At the LAK with a full core hole on r²SCAN geometries level, an O atom (neighbours Zn at 1.89 Å (which has 3 O), Zn at 2.07 Å (4 O), In at 2.17 Å (6 O), In at 2.26 Å (5 O); 2.56 Å from the defect) at an O vacancy (charge +2; the missing O was bonded to 1 In and 3 Zn; nearest metals Zn at 2.2 Å, Zn at 2.2 Å, In at 2.6 Å, Zn at 2.6 Å and Zn at 3.5 Å) in amorphous oxide of In and Zn in the atomic ratio 1:3 (1 eV broadening, energy scale calibrated to ZnO's measured peak) (remark: not checked against measurements; a learned potential made the glass) shows an O K-edge XAS peak cross-section (1st of 3 peaks) of 0.99 Mb, a σ_abs at O K-edge peak 2 of 3 of 0.74 Mb and an O K-edge XANES peak cross-section (peak 3 of 3) of 0.44 Mb.
According to r²SCAN with a full core hole, an O atom (of a hydroxyl; neighbours Zn at 2.00 Å (which has 5 O), Zn at 2.05 Å (4 O), In at 2.21 Å (5 O); H at 1.001 Å; 1.0 Å from the defect) at interstitial H (charge +1; as a hydroxyl; nearest metals Zn at 2.4 Å, Zn at 2.4 Å, In at 2.5 Å, Ga at 2.6 Å and Ga at 2.9 Å) in melt-quenched amorphous InGaZnO4 (quench rate 3 K/ps) (1 eV broadening, energy scale calibrated to ZnO's measured peak) (remark: not checked against measurements; a learned potential made the glass; includes a lasting rearrangement of the glass) has an O K-edge XAS peak cross-section (1st of 3 peaks) of 1.70 Mb, a σ_abs at O K-edge peak 2 of 3 of 0.43 Mb and an O K-edge XANES peak cross-section (peak 3 of 3) of 0.38 Mb.
According to r²SCAN with half a core hole, an O atom (neighbours Ga at 1.91 Å (which has 5 O), Ga at 1.97 Å (6 O), Ga at 2.02 Å (5 O), Zn at 2.17 Å (5 O)) in amorphous oxide with a metal composition of In:Ga:Zn = 1:4:1 (defect-free, quenched sample 7, 1 eV broadening, energy scale calibrated to ZnO's measured peak) (remark: not checked against measurements; a learned potential made the glass) has an O K-edge XAS peak cross-section (1st of 2 peaks) of 0.85 Mb and a σ_abs at O K-edge peak 2 of 2 of 1.61 Mb.
According to LAK with a full core hole on r²SCAN geometries, an O atom (neighbours Zn at 2.10 Å (which has 5 O), In at 2.20 Å (5 O), In at 2.27 Å (5 O), In at 2.33 Å (6 O); 2.66 Å from the defect) at an O vacancy (charge +2; the missing O was bonded to 2 In and 2 Zn; nearest metals Zn at 2.5 Å, Zn at 2.5 Å, In at 2.5 Å, In at 3.0 Å and Zn at 3.1 Å) in amorphous oxide with a metal composition of In:Ga:Zn = 2:1:3 (1 eV broadening, energy scale calibrated to ZnO's measured peak) (remark: not checked against measurements; a learned potential made the glass) has an O K-edge XAS peak cross-section (1st of 3 peaks) of 1.00 Mb, a σ_abs at O K-edge peak 2 of 3 of 0.76 Mb and an O K-edge XANES peak cross-section (peak 3 of 3) of 0.40 Mb.